the rhombohedral KO2Sc (10-11) surface (R-3m) (terminated by a half-occupied layer of K over O, from the bulk band edges) was studied in HSE06, where its electron affinity (EA) equals -1.54 eV. Within HSE06, the orthorhombic BaO7SrTa2 (011) surface (Immm) (terminated by a half-occupied layer of Sr over 2 O, from the bulk band edges) is found to have an electron affinity (EA) of 3.05 eV. the 1:2 ordered perovskite barium magnesium tantalate (0001) surface (terminated by a half-occupied layer of Mg over Ba, from the bulk band edges) was studied in HSE06, where its electron affinity (EA) equals -0.11 eV. Within r2SCAN, the monoclinic La5NO2S4 (001) surface (C2/m) (terminated by a half-occupied layer of S over S and La, from the bulk band edges) is found to have an electron affinity (EA) of 3.86 eV. the monoclinic BaCrO8P2 (001) surface (C2/m) (terminated by a half-occupied layer of Ba over O, from the bulk band edges) was studied in HSE06, where its electron affinity (EA) equals 2.90 eV. The (21-34) facet of rhombohedral tribarium tungstate (Ba3WO6) (R-3) (terminated by Ba over Ba2O6, from the bulk band edges) was studied in r2SCAN, where its electron affinity (EA) equals 0.90 eV. Within r2SCAN+U, the (10-14) facet of rhombohedral barium manganese carbonate (BaMn(CO3)2) (R-3) (terminated by O over O and O, from the bulk band edges) is found to have an electron affinity (EA) of 1.15 eV. Within HSE06, the β-NaFeO2-type magnesium silicon nitride (110) surface (terminated by MgN over Mg, from the bulk band edges) is found to have an electron affinity (EA) of 0.11 eV. Within r2SCAN, the tetragonal AsMnOSc (102) surface (P4/nmm) (terminated by MnO over As, from the bulk band edges) is found to have an electron affinity (EA) of 3.88 eV. Within HSE06, the rhombohedral B2CrGaO6 (10-14) surface (R-3) (terminated by 2 O over GaCrB2O2, from the bulk band edges) is found to have an electron affinity (EA) of 3.35 eV. Within r2SCAN, the (100) surface of Sr2CuGaO3S (P4/nmm) (ending in Sr2CuGaO3S over Sr2CuGaO3S, from the bulk band edges) is found to have an electron affinity (EA) of 2.24 eV. the InIrO6Sr2 double perovskite (010) surface (terminated by O over O and SrO, from the bulk band edges) was studied in r2SCAN, where its electron affinity (EA) equals 4.85 eV. Within r2SCAN+U, the (100) facet of orthorhombic chromous chloride (CrCl2) (Pnnm) (terminated by Cl over Cr, from the bulk band edges) is found to have an electron affinity (EA) of 4.52 eV. the monoclinic Ba2Cu2O3 (111) surface (C2/m) (terminated by O over Cu, from the bulk band edges) was studied in HSE06, where its electron affinity (EA) equals 1.14 eV. the orthorhombic O4SnTi (100) surface (Cmmm) (terminated by O over TiSnO2, from the bulk band edges) was studied in r2SCAN, where its electron affinity (EA) equals 6.26 eV. the β-O4Sr2V (100) surface (terminated by O over SrO, from the bulk band edges) was studied in r2SCAN+U (remark: The ionisation energy lies outside the usual range, so it may be wrong), where its electron affinity (EA) equals 2.20 eV. Within HSE06, the cubic ordered Sn0.5Ge0.5F3 (111) surface (Fm-3m) (terminated by a half-occupied layer of Sn over 3 F, from the bulk band edges) is found to have an electron affinity (EA) of 2.76 eV. The (010) surface of orthorhombic CaTiO3 (Pnma) (ending in O over Ti, from the bulk band edges) was studied in r2SCAN, where its electron affinity (EA) equals 4.16 eV. Within HSE06, the trigonal F6MnSnV (10-10) surface (P-31c) (terminated by a half-occupied layer of Sn2F4 over MnV, from the bulk band edges) is found to have an electron affinity (EA) of 1.55 eV. the monoclinic AsF4KO (001) surface (P2_1/c) (terminated by 2 F over KF, from the bulk band edges) was studied in r2SCAN, where its electron affinity (EA) equals 2.60 eV. Within r2SCAN, the (10-11) surface of ScGa(BO3)2 (R-3) (ending in half a plane of Ga over O, from the bulk band edges) is found to have an electron affinity (EA) of 3.53 eV. The (0001) facet of trigonal hafnium molybdate (HfMo2O8) (P-3m1) (terminated by O over Mo, from the bulk band edges) was studied in r2SCAN+rVV10, where its electron affinity (EA) equals 5.42 eV. Within r2SCAN+rVV10, the rhombohedral Ga7Te10 (11-20) surface (R32) (terminated by Te over 2 Te, from the bulk band edges) is found to have an electron affinity (EA) of 3.93 eV. Within HSE06, the (101) surface of VMoO5 (P4/n) (ending in half a plane of O over O, half a plane of O and Mo, from the bulk band edges) is found to have an electron affinity (EA) of 5.25 eV.